{"formula": "Hf₃TiC₄", "sg": "Cmmm, No. 65", "case": "[010], [100] shear strain component = +1.5%", "xc": "WC", "density of states within about 0.2 eV of the Fermi energy [states/eV per atom]": 0.149}
{"formula": "Cs₄Au₆S₅", "sg": "P31m, No. 157", "case": "+1% [0001] uniaxial strain", "xc": "r²SCAN", "lowest Γ-point phonon frequency excluding acoustic modes (imaginary reported as negative) [cm^-1]": 23.84, "ε∞ (isotropic average)": 4.122, "n∞ (orientational average)": 2.030, "signed birefringence (nε − nω)": -0.251}
{"formula": "Ni2GeSi", "sg": "P21/m", "case": "-1.2% uniaxial strain along [100]", "xc": "CHGNet 0.3.0 (machine-learned potential)", "volume per atom [Å³ per atom]": 12.9}
{"formula": "LuAgOS", "sg": "I-4m2", "xc": "GGA-PBEsol", "volume per atom [Å³ per atom]": 16.8}
{"formula": "dinickel germanide", "sg": "P6₃/mmc, No. 194", "xc": "PET-MAD-S 1.6 (machine-learned potential)", "volume per atom [Å³ per atom]": 11.5}
{"formula": "B2 CoFe", "sg": "Pm-3m", "case": "at 10 GPa", "xc": "GGA-PBEsol", "density of states within about 0.2 eV of the Fermi energy [states/eV per atom]": 0.753, "Fermi velocity averaged over the Fermi surface [10⁵ m/s]": 3.739, "spin polarisation in the vicinity of the Fermi level [%]": -57.87, "largest single-site spin moment (m_max) [Bohr magnetons]": 2.693, "lab value": "CoFe (CuZn type, Pm-3m) at ambient pressure: ordered moment 3 μB (for Fe, ordered state)"}
{"formula": "ZrHfSi₂", "sg": "Pmmm, No. 47", "case": "at the lattice parameters of ZrTiSi₂", "xc": "RPBE", "theoretical band gap [eV]": 0.00}
{"formula": "copper thiophosphate", "sg": "P2₁, No. 4", "xc": "PET-OMAD-S (machine-learned potential)", "Hill-averaged shear modulus GH [GPa]": 22.18, "modulus of elasticity (Hill average) [GPa]": 60.83, "maximum zone-centre phonon frequency ω_max of the modelled cell [cm^-1]": 473.9, "energy relative to the Pmn21 ordering [meV atom⁻¹]": 111.5, "Hill-averaged Poisson ratio": 0.371, "vL (polycrystal) [km s⁻¹]": 5.079}
{"formula": "GaPO4", "sg": "I-4", "case": "+2.4% uniaxial strain along [110]", "xc": "rSCAN", "electron effective mass [m_e]": 0.55}
{"formula": "HfZrSn₂S₈", "case": "nanosheet, at the lattice parameters of HfZrSn₂Se₈", "xc": "GGA-PBE", "electron affinity (EA) [eV]": 6.31}
{"formula": "c-boron phosphide", "case": "+0.75% biaxial strain parallel to (001)", "xc": "HSE", "theoretical band gap [eV]": 1.88, "lab value": "unstrained BP (adamantine, F-43m): band gap 2.0 eV (300 K)"}
{"formula": "Hf2NbVO8", "sg": "Cmm2", "xc": "GGA-PBE", "total magnetic moment per atom [μB/atom]": 0.17}